Calculated properties

Q: What does HSE06 give for CaY2Au2AgIn3 (Imm2)?
A: The computed VBM–CBM gap is 0.00 eV.

Task: estimate the PET-OMat-S (machine-learned potential) result for tetragonal Zr2HgGa (No. 123) (remark: without LO-TO splitting).
Answer: top zone-centre optical mode 207 cm⁻¹

Task: estimate the PET-OMat-S (machine-learned potential) result for TiRhCoGa (I-4m2).
Answer: θD from elastic constants 364.2 K

Q: What does RPA@PBEsol give for tetragonal V2Mn4GeSi (No. 123) (ordered, space group P4/mmm, 33% unlike pairs) (remark: doubtful: it includes the strain energy of another functional's geometry)?
A: The energy difference ΔE with respect to the P4/mmm arrangement having 100% dissimilar-atom pairs is 134.6 meV/atom.

Task: estimate the r²SCAN+rVV10 result for cubic Ba4Pt (No. 221).
Answer: cell volume per atom 50.5 Å³ per atom

Q: What does r²SCAN give for ZrRu3N4 (Cmmm)?
A: The d_max from Ru to its first coordination shell is 2.190 Å.

Task: estimate the HSE06 result for monoclinic K4AuCuAsP (No. 8) (1 GPa).
Answer: lattice parameter along the a axis 7.525 Å, b-axis lattice constant 9.828 Å, c 5.881 Å, density 3.993 g/cm^3, mean NN distance 2.819 Å and shortest K–neighbor distance in the first coordination shell 3.322 Å

Q: What does r²SCAN give for rhombohedral ScCuAl4Ge2 (No. 166)?
A: The cell volume per atom is 17.8 Å³ per atom.

Task: estimate the PBEsol result for monoclinic Cu2CdSiSSe3 (No. 8).
Answer: cell volume per atom 21.1 Å³ per atom

Q: What does PBEsol+DMFT give for monoclinic Nb2CrMn3Ru6 (No. 12)?
A: The maximum long-time d-shell magnetic moment in the paramagnetic phase is 3.383 Bohr magnetons and the largest instantaneous d-shell moment m_inst is 3.595 Bohr magnetons.

Q: What does r²SCAN+D3(BJ) give for Ca2PbCl6 (P-31m) (+1.5% biaxial strain in the (0001) plane)?
A: The elastic strain energy is 1.781 meV/atom and the average in-plane stress (tensile positive) is 0.755 GPa.

Task: estimate the HSE06 result for chalcopyrite magnesium silicon arsenide (ε_biax = -1.5% in the (100) plane).
Answer: absorption edge at α = 10 μm⁻¹ 3.034 eV, reflectance at 589 nm 26.96 %, RI at 589 nm 3.160, 589 nm extinction coefficient 0.001, RI at 193 nm 1.909 and 193 nm extinction coefficient 2.582